* Ge₇Se₈Sn (Cm): DFT-HSE06 (remark: doubtful: it includes the strain energy of another functional's geometry) formation energy referenced to the Pnma phases of SnSe and GeSe 0.883 meV atom⁻¹